Computed values

| Formula | Symmetry | Case | Method | Remark | Result |
|---|---|---|---|---|---|
| gaseous Ga(OEt)2 | - | name: diethoxogallium | ωB97M-V without VV10//ωB97X-D3(BJ) | not checked against measurements | isotropic static electronic polarizability 14.3 Å^3 |
| Ru | P63/mmc | close-packed steps (A and B in turn) on the (0001) surface, unreconstructed, one layer high, from the vicinal (01-16) surface with terraces 7.0 Å wide, mean of two alternating steps | r2SCAN+rVV10 on rescaled PBEsol geometries | such dipoles came out smaller than the few measured ones | step-edge dipole p_step per unit cell along the step (positive if the work function drops) 0.207 D |
| the reaction AlCl3* → AlCl2* + Cl* on Al-terminated Al3Ti(110) | - | - | rev-vdW-DF2 | this method missed its lab check | E_TS − E_IS, with the adsorbed reactant as initial state 0.24 eV; apparent activation energy relative to the gas-phase reactant -1.82 eV |
| one Mg atom on free-standing monolayer 1H-TaS2 with O in place of one S of the upper face | - | at the transition state for passing through | rev-vdW-DF2 | - | minimum Mg–Ta distance 3.21 angstrom; ΔE_def(sheet) 5.11 eV |
| otherwise H-covered 4H-SiC(0001) | - | reaction PH2* → PH* + H* (decomposition of an adsorbed fragment; the group's H moves to a surface Si atom that is two bonds from its site) at two neighbouring top atoms (Si-PH2 and bare Si), 0.98 nm² cell | RPBE//r2SCAN+rVV10 | not checked against measurements | net energy change on reaction, ΔE -0.25 eV |
| first intermediate in the aqueous cleavage of the Si-Si bond of SiH2(SiH3)-SiH3 (a cluster model of silicon) by water (helped by NH3) | - | 3 further explicit waters, etchant at 1 mol/L, associative path; at this point: adduct | B3LYP-D4/C-PCM | - | interatomic distance r(Si-Si) for the bond to the departing group 2.349 angstrom; Si–O bond distance (new bond) 1.924 angstrom; angle θ between the newly formed bond and the bond to the leaving group (LG) 94 degrees |
| free-standing HfO2 slab (parent phase: monoclinic P21/c, orientation: (-101), cation layers: 8) | - | pristine surfaces, ε_biaxial = +1.5% | r2SCAN+rVV10 | not checked against measurements | cation layer 1 effective coordination number (layers numbered from the surface, mean of top and bottom) 4.8; cation layer 2 effective coordination number (layers numbered from the surface, mean of top and bottom) 6.7; cation layer 3 effective coordination number (layers numbered from the surface, mean of top and bottom) 7.0; cation layer 4 effective coordination number (layers numbered from the surface, mean of top and bottom) 6.8 |
| the reaction cyclo[CH(O)CHCH2CHCHCH]* → cyclo[CH(O)CHCHCHCHCH]* + H* on Ir(111) | - | - | RPBE//rev-vdW-DF2 | not checked against measurements | reaction energy with each species adsorbed separately -0.21 eV |
| the gas-phase dissociative ionization e⁻ + CH3CCl3 → CCl3CH2 + H⁺ + 2 e⁻ | - | parent molecule: 1,1,1-trichloroethane | CCSD(T)//ωB97X-D3(BJ) | - | minimum energy thermochemically required for the reaction at 0 K 18.00 eV |
| Ge-doped antipolar orthorhombic ZrO2 (Pbca, 12.5% cation substitution, dopants filling neighboring cation planes one after another, planes normal to the polar-phase b axis) | - | relaxed lattice, Zr28Ge4O64 simulation cell | r2SCAN+rVV10 | not checked against measurements | shortest axis of the pseudocubic unit cell 5.002 angstrom; middle pseudocubic lattice parameter 5.062 angstrom; maximum pseudocubic lattice parameter 5.226 angstrom |
| clean m-ZrO2(-111) | - | reaction Zr* + Hdmae(g) → Zr(dmae)* + H* (on O) (dmae = 2-dimethylaminoethoxide) at a top Zr atom (originally bonded to 6 O), in-plane supercell area: 1.33 nm2 | rev-vdW-DF2//r2SCAN+rVV10 | not checked against measurements | ligand uptake energy (negative = exothermic) -2.34 eV |
| pristine W(110) | - | reaction C6H13S* + H2O → HexSH + OH* at a full inhibitor layer of hexanethiol (bound by HexSH → C6H13S* + ½ H2; 6.1 per nm²), 1.48 nm² periodic slab model | rev-vdW-DF2//r2SCAN+rVV10 | r2SCAN+rVV10 missed its lab check on layers' densities and losses; a higher saddle may lie on the way; an unconfirmed saddle; the reference surface relaxed to a lower form; the saddle may be that of another motion | energy of the transition state with respect to the separated reactants 0.77 eV |
| amorphous SiO2 with 4.1 OH/nm² | - | reaction O-H* + Ru(PhEt)(Et-chd) → O-Ru(PhEt)(Et-chd·H)* (Ru(PhEt)(Et-chd) = (1-ethyl-1,4-cyclohexadiene)(ethylbenzene)ruthenium) at a full inhibitor layer of butylphosphonic acid (bound by BuPO3H2 + OH* → PC4H10O3* + H2O; 3.4 per nm²), 1.45 nm² supercell, gas pressure 10 Pa | transition-state theory on optB88-vdW//r2SCAN+rVV10 | not checked against measurements; a structure isn't fully relaxed; from a constrained structure, not a true saddle; one patch of a glass that a learned potential made; the slab has a lower form; with estimated vibrations | log10 of the forward rate constant from the adsorbed state (s⁻¹) at 250 °C -48.1 |
| amorphous AlF3 | - | reaction Al* + 3 F* + HI(g) → Al vacancy + AlF2I(g) + HF(g) at a top Al atom (originally bonded to 5 F), 1.39 nm² cell | HSE06-D3(BJ)//r2SCAN+rVV10 | r2SCAN+rVV10 missed its lab check on which materials etch; one site of one small amorphous model | overall reaction energy per removed atom 4.15 eV |
| Nb2CAs MAX phase | P6_3/mmc | r2SCAN-optimized geometry | r2SCAN + Boltzmann transport with a constant mean free path | this method missed its lab check | effective carrier density derived from the magnitude of the averaged Hall coefficient at 295 K 6.88 ×10²² cm⁻³; μ_Hall/ℓ (T = 295 K, MFP ℓ in nm) 0.716 cm2/V·s |
| hydrogen-passivated silicon (001) 2×1 surface at +1.5% strain parallel to the surface | - | reaction Si2H6(g) + H* → SiH3* + SiH4(g) (exchange with a surface group; the molecule's Si atom gives one of its own H atoms to the leaving group, and takes the surface's) at a surface Si atom, 2.44 nm² simulation cell | transition-state theory on RPBE//r2SCAN+rVV10 | not checked against measurements | log10 of the reaction rate per free site in s⁻¹ from the gas at 1 Torr and 400 °C -12.7; log10 of the reaction rate per free site in s⁻¹ from the gas at 1 Torr and 600 °C -9.1; log10 of the reaction rate per free site in s⁻¹ from the gas at 1 Torr and 800 °C -6.9; log10 of the reaction rate per free site in s⁻¹ from the gas at 1 Torr and 1000 °C -5.3 |
| β-Si3N4 | - | C_i center, charge 0, spin 1, about Cs symmetry, nucleus: Si with 4 N at 1.72 to 1.74 Å, 3.3 Å from the atom with the most spin, mean of 2 alike | r2SCAN on HSE06 geometries | the isotropic part lacks core polarization | isotropic part of the ²⁹Si hyperfine tensor -3.33 MHz; ²⁹Si dipolar hyperfine coupling T (A∥ = a_iso + 2T) -0.48 MHz |
| single Hf-for-Si substitution in the terminating Co/Si plane of CoSi(100) | - | - | BEEF-vdW on rescaled rev-vdW-DF2 geometries | the same calculation in rev-vdW-DF2 missed its lab check on pure metals; the clean slab may be magnetic | substitution energy of Hf for Si relative to bulk Hf and bulk Si 0.23 eV |
| clean W(110) surface versus an a-SiO2 surface with 4.1 OH groups per nm² | - | initial uptake of MoOCl4 after the inhibitor butanal (100 Pa; a layer with a one-molecule gap in each cell wherever it stays), precursor pressure at the surface 10 Pa | transition-state theory on optB88-vdW//r2SCAN+rVV10 (no better than guessing on published processes) | r2SCAN+rVV10 missed its lab check on sticking probabilities; first steps on ideal surfaces, not a film's selectivity; one patch of a glass that a learned potential made; the slab has a lower form; this approach missed its lab check on selectivity; uptake on W(110) may be too high | log10 of the ratio of the uptake rate on W(110) to that on SiO2 at 250 °C 1.1; log10 of the ratio of the uptake rate on W(110) to that on SiO2 at 400 °C 1.9; log10 of the ratio of the uptake rate on W(110) to that on SiO2 at 550 °C 2.4 |
| Cu | Fm-3m | substitutional Al-Ru pair (both on Cu sites), periodic simulation cell of 108 sites | PBEsol on rescaled r2SCAN geometries | the same calculation in r2SCAN missed its lab check on indium's pairs in Cu and Ag | binding energy of the lowest-energy configuration found (positive = attractive) 0.246 eV |
| Si2N2O | Cmc21 | vacancy of Si next to interstitial H, charge -2, spin 1/2, about C1 symmetry, nucleus: N with 2 Si at 1.62 to 1.63 Å, 3.09 Å from the atom with the most spin | r2SCAN on HSE06 geometries | in a test radical the isotropic part was over 25% off the all-electron value | a_iso(¹⁴N) 15.0 MHz; ¹⁴N anisotropic hyperfine constant b (A∥ = a + 2b) 2.82 MHz |
| gas-phase dissociative electron attachment e⁻ + SiH(NMe2) → SiH + NMe2⁻ | - | - | r2SCAN-D4//ωB97X-D3(BJ) | not checked against measurements | minimum energy thermochemically required for the reaction at 0 K 3.46 eV |
| Ca1 In2 Ni1 | Cmcm | crystal structure from r2SCAN, cell edges a, c, b in order of increasing length | PBEsol + Boltzmann transport with a constant mean free path | the same calculation in r2SCAN missed its lab check | effective carrier density derived from the magnitude of the averaged Hall coefficient at 295 K 12.4 ×10²² cm⁻³; μ_Hall/ℓ (T = 295 K, MFP ℓ in nm) 0.350 cm2/V·s |
| O in bcc Mo (at the Σ13 (431)[-111] STGB) | - | interstitial site, solute coverage 3.95 atoms/nm² | r2SCAN + Landauer transport | this method missed its lab check on pure metals' clean boundaries; may not be converged | segregation-induced change in GB specific resistance 0.13 fΩ m²; AR 0.941 fΩ m²; average electron reflection coefficient 52.7 %; ballistic Landauer conductance per unit area 0.5598 ×10¹⁵ S/m² |
| bare, step-free C2/m CuAl(20-1) surface with Cu as the terminating layer | - | cut with its top layer 0.84 Å above the next (Al) layer, primitive surface cell, cell with β = 125° | DFT-r2SCAN | not checked against measurements | share of reflected electrons that change band 0.36 |
| single F-for-O substitution in an amorphous oxide with cation composition In:Ga:Zn = 4:2:3 | - | E_F at the CBM, chemical potentials referenced to ½F2 and ½O2 | DFT-HSE06 | a learned potential made the glass; not checked against measurements; some of its traps are shallow in r2SCAN, and may ionise in a larger cell | formation energy spread (1σ) over sites at charge -1 0.47 eV |
| gaseous BMe3(AsH3) | - | name: (arsine)trimethylboron | ωB97M-V//ωB97X-D3(BJ) | not checked against measurements | ionization energy without geometry relaxation 10.12 eV; adiabatic ionization energy 9.03 eV; adiabatic electron affinity EA_ad (anion fragments into a weakly bound complex) 0.22 eV; negative-ion vertical detachment energy (ion made up of loosely held fragments) 2.34 eV |
| gas-phase dissociative electron attachment e⁻ + HfMeCl → HfCl + CH3⁻ | - | - | ωB97M-V//ωB97X-D3(BJ) | not checked against measurements | minimum energy thermochemically required for the reaction at 0 K 3.02 eV |
| fluorinated bixbyite In2O3(111), with 3.4 bridging F per nm², after replacing 0.6 O per nm² by 2 F each | - | reaction O(surface) + 2 HF(g) → 2 F(surface) + H2O(g), 1.78 nm² cell | HSE06//r2SCAN+rVV10 | not checked against measurements | mean ΔE_rxn from zero up to this coverage -1.31 eV |
| Pca2_1 Hf0.5Zr0.5O2:W with 6.25% W and 3.12% charge-compensating vacancies, both on the cation sublattice | - | 0 GPa, one Zr15Hf14W2O64 quasirandom supercell, spatially uniform +P to −P switching, cross-plane oxygen motion through Pbcm | DFT-r2SCAN | the same calculation in r2SCAN+rVV10 missed its lab check; real films switch at far lower fields | intrinsic switching field from the maximum slope of the energy path, forward 17.3 MV/cm; intrinsic coercive field from the maximum slope of the switching path, backward 22.4 MV/cm |
| α-Al2O3 | - | V_O–C_O, charge -1, spin 1/2, about C1 symmetry, nucleus: Al with 5 O at 1.86 to 1.97 Å, with the most spin | r2SCAN on HSE06 geometries | - | aluminum-27 nuclear quadrupole coupling eQV_zz/h 3.44 MHz; integrated spin magnetization in the atom's Voronoi volume 0.291 electrons |
| Lu1 Mo6 Se8 | R-3 | r2SCAN-optimized geometry | DFT-r2SCAN | - | areal ballistic conductance for transport normal to the (0001) plane 0.231 ×10¹⁵ S/m²; areal ballistic conductance for transport normal to the (10-10) plane 0.0916 ×10¹⁵ S/m²; areal ballistic conductance for transport normal to the (11-20) plane 0.0929 ×10¹⁵ S/m²; areal ballistic conductance for transport normal to the (10-11) plane 0.150 ×10¹⁵ S/m² |